r2SCAN+U, by a search for non-collinear orders gives hausmannite (manganese(II,III) oxide) a net moment with spins free to turn of 0.00 μB per formula unit.
r2SCAN, by a search for non-collinear orders gives LuNiO3 (lutetium nickelate) (Pnma) a net moment with spins free to turn of 1.00 μB per formula unit.